Simulation summary

crystal  symmetry  case  functional  remark  energy of formation [eV]
In3AsSb2  Cm  neutral As vacancy, under +2.25% of biaxial strain in the (001) plane, 30-atom cell, from the pure elements  DFT-LDA  doubtful: it includes the strain energy of another functional's geometry  2.48
Ga3Al2PAs4  Cm  neutral P-on-Al antisite (next to 1 As and 3 P), 30-atom cell, from the pure elements  MACE-MPA-0 (machine-learned potential)  -  2.51
HfZrSe₄  -  neutral missing Hf atom (v_Hf) in a sheet, vs. pure elements, 36 atoms/cell  DFT (PBEsol)  -  7.32
Hf2WTiC4  C2/m  neutral Ti-on-Hf antisite, 32-atom cell, from the pure elements  DFT (PBE)  -  0.18
CuC₂N₂S₂  P1̄  neutral missing Cu atom (v_Cu), vs. pure elements, 28 atoms/cell  SevenNet-l3i5 (machine-learned potential)  doubtful: it includes the strain energy of another functional's geometry  2.28
AgAl₆  C2/m  neutral missing Al atom (v_Al) (next to 1 Ag and 11 Al), supercell size: 28 atoms, chemical potential limit: Al-rich  PET-OMat-S (machine-learned potential)  -  0.49
Sb₂AsS₂  C2/m  neutral missing Sb atom (v_Sb) (5-fold site), vs. pure elements, 30 atoms/cell  rSCAN  doubtful: it includes the strain energy of another functional's geometry  2.24
CeOS  P3m1  neutral S vacancy (site 3 of 3), 36-atom cell, from the pure elements  r2SCAN meta-GGA  doubtful: it includes the strain energy of another functional's geometry  1.90
Ga₄Se₃S  R3m  neutral Ga antisite on the Se site (Ga_Se) (site 2 of 3), vs. pure elements, 32 atoms/cell  PBE+D3(BJ)  -  2.99
SiSn  Ama2  neutral Sn vacancy (next to 2 Si and 2 Sn), 48-atom cell, Sn-rich  PET-OMat-S (machine-learned potential)  -  0.27
HfCoNiSi₂  C2/m  neutral missing Hf atom (v_Hf), vs. pure elements, 30 atoms/cell  r2SCAN meta-GGA  -  3.80
NbWSSe₃  P3m1  neutral Se antisite on the S site (Se_S), vs. pure elements, 24 atoms/cell  r²SCAN+rVV10  doubtful: it includes the strain energy of another functional's geometry  0.48
RuRhAl₂  Pm  neutral missing Al atom (v_Al) (site 6 of 6), vs. pure elements, 24 atoms/cell  DFT (PBE)  -  4.24
PtPdSi  I4̄m2  neutral Pd antisite on the Pt site (Pd_Pt), vs. pure elements, 24 atoms/cell  DFT (PBEsol)  -  0.16
BaSr₄O₅  Immm  neutral missing O atom (v_O) (site 3 of 3), vs. pure elements, 30 atoms/cell  MACE-MPA-0 (machine-learned potential)  -  5.82
NbNiSi  F4̄3m  neutral Nb antisite on the Ni site (Nb_Ni), vs. pure elements, 24 atoms/cell  PW91  -  2.22
YNbO₄  P2/c  neutral H interstitial defect (Hᵢ), vs. pure elements, 24 atoms/cell  DFT (PBE)  doubtful: it includes the strain energy of another functional's geometry  1.69
GaAlNAs  P3m1  neutral missing Ga atom (v_Ga) (4-fold site), vs. pure elements, 32 atoms/cell  DFT (PBE)  doubtful: it includes the strain energy of another functional's geometry  -0.79
NaTiO₂  R3m  neutral missing O atom (v_O) (3-fold site), vs. pure elements, 28 atoms/cell  MACE-MPA-0 (machine-learned potential)  -  5.91
Ge₂SbAsTe₅  P3m1  neutral missing Te atom (v_Te) (next to 3 Sb), vs. pure elements, 36 atoms/cell  MACE-MPA-0 (machine-learned potential)  doubtful: it includes the strain energy of another functional's geometry  1.04
Ga₂AlP₂As  P3m1  neutral missing Ga atom (v_Ga) (next to 4 P), vs. pure elements, 24 atoms/cell  DFT (PBE)  doubtful: it includes the strain energy of another functional's geometry  3.78
cristobalite-type BPO₄  I4̄  neutral P antisite on the B site (P_B), vs. pure elements, 30 atoms/cell  MACE-MPA-0 (machine-learned potential)  -  4.63
InAl3O6  R3  neutral Li interstitial, 40-atom cell, from the pure elements  DFT (PBE)  -  0.95
MgZn₂S₃  Cm  neutral missing Zn atom (v_Zn) (site 1 of 4), vs. pure elements, 36 atoms/cell  r²SCAN+D3(BJ)-ATM  doubtful: it includes the strain energy of another functional's geometry  4.92
SnSi₃O₈  C2  neutral missing O atom (v_O) (site 4 of 4), vs. pure elements, 24 atoms/cell  r2SCAN meta-GGA  doubtful: it includes the strain energy of another functional's geometry  3.87
marcasite FeS2  Pnnm  neutral S vacancy, 24-atom cell, Fe-rich  WC  doubtful: it includes the strain energy of another functional's geometry  2.64
Cd4SSe2Te  Pm  neutral Cd vacancy (site 3 of 4), 32-atom cell, from the pure elements  DFT (PBE)  -  2.94
Ge13Si3  Cm  neutral Si vacancy (site 1 of 2), 32-atom cell, Ge-rich  SevenNet-l3i5 (machine-learned potential)  -  1.65
AlIn3O6  R3  neutral H interstitial, 40-atom cell, from the pure elements  PET-OMat-S+D3(BJ) (machine-learned potential)  -  0.71
Al₇As₄Sb₃  R3m  neutral native As interstitial (Asᵢ), vs. pure elements, 42 atoms/cell  MACE-MPA-0 (machine-learned potential)  -  2.27
TiSiO₄  F4̄3m  neutral missing Ti atom (v_Ti), vs. pure elements, 24 atoms/cell  DFT (PBEsol)  -  17.29
Si₂SnGe  P4̄m2  neutral missing Ge atom (v_Ge), vs. pure elements, 32 atoms/cell  DFT (PBE)  doubtful  3.28